Calculated properties

1. reaction HI* + Cl* → HCl* + I* on Mo(110): rev-vdW-DF2 breaking I-H bond distance at the TS 1.87 Å, hydrogen-chlorine distance in the activated complex (bond being formed) 1.70 Å, absolute value of the transition-state imaginary frequency, frozen slab 310 1/cm, net adsorbate charge at the transition state from Bader analysis -0.60 e, ZPE correction to Ea,fwd -0.05 eV
2. HI_ads → H_ads + I_ads on CoAl(110), Al/Co-terminated: rev-vdW-DF2 (remark: the saddle is mainly another motion than the bond's breaking) breaking I-H bond distance at the TS 1.69 Å, absolute value of the transition-state imaginary frequency, frozen slab 67 1/cm, net adsorbate charge at the transition state from Bader analysis 0.05 e, ZPE correction to Ea,fwd -0.02 eV